Task: estimate the r²SCAN result for the (0001) surface of Ra5Hf12N18 in P-31m.
Answer: surface energy 1.39 J m-2

Q: What does r²SCAN give for the (31-1) surface plane of Dy10TiSi9O34 in Cm, #8 (remark: perhaps lowered by a distortion)?
A: The surface energy is 1.43 J m-2.